DFT results

Compound, Space group, System, Theory, Result
Sb₂AsBi₉, "P1, no. 1", -, rVV10, ρ_calc 8.528 g/cm3; mean distance to the closest neighbouring atom 3.008 Å; a-axis lattice constant 6.627 Å; lattice parameter b 7.958 Å; lattice parameter c 9.074 Å; average Bi-site bond length (first coordination sphere) 3.075 Å
Nb₄AsP₃, "Pmm2, no. 25", "-4.5% equibiaxial strain in (001), other strain components zero", LAK, N(E) within ~0.2 eV of EF 0.132 states/eV per atom
Rb₂TeO₂F₄, "I4/m, no. 87", -, r2SCAN+D3(BJ), electron effective mass m* 0.86 mₑ
Ir6Zn3ZrAl2, Immm, -0.75% biaxial strain in the (100) plane, HSE06 hybrid DFT, N(E) within ~0.4 eV of EF 0.175 states/eV per atom; elastic strain energy 2.226 meV per atom; mean in-plane stress (negative in compression) -3.494 GPa
černýite (copper cadmium tin sulfide), -, -, HSE06 hybrid DFT, enthalpy of formation -0.55 eV atom⁻¹
Zn₂Si₂P₃Sb, "C2, no. 5", -, AM05, calculated direct band gap 0.852 eV
FrNa2TaO4, I-42m, -, r2SCAN meta-GGA, atomic volume 18.5 Å^3/atom
Cs₂CaCdBi₂, "P4̄m2, no. 115", -, r2SCAN meta-GGA, enthalpy of formation -0.72 eV atom⁻¹
Cu₂CdSnTe₂S₂, "Fmm2, no. 42", -, r2SCAN meta-GGA, mean nearest-neighbour (NN) distance of sulfur for a coordination number of 4 2.441 Å
Cs2Ag2SeTe, P4mm, -, mBJ, calculated direct band gap 2.062 eV
NaLuPo₂, "R3̄m, no. 166", -, PET-MAD-S 1.6 (machine-learned potential), enthalpy of formation -1.20 eV atom⁻¹
Zr2PdAl3, R-3m, -, DFT (PBEsol), elastic tensor component C33 245.4 GPa; elastic tensor component C44 69.34 GPa; Poisson's ratio (Voigt–Reuss–Hill average) 0.259; longitudinal sound speed in the polycrystalline material 6.288 km/s; isotropic aggregate VS 3.588 km/s; θD from the mean sound velocity 461.4 K